Computed values

[HSE06 ΔSCF] 4H-SiC(11-20)/SiO2 interface structure, O atom (bonded to 3 Si at 1.67 to 1.79 Å; bonded to the added Si; 1.3 Å into the amorphous SiO2 from the interface) at Si on C's site (charge +2; 0.3 Å into the 4H-SiC from the interface) in a stack (remark: atoms' shifts narrowly missed their lab check; one small model of the interface; includes a wider rearrangement of the stack; atoms move off their sites): defect-induced shift in the O 1s binding energy of the same atom = 2.36 eV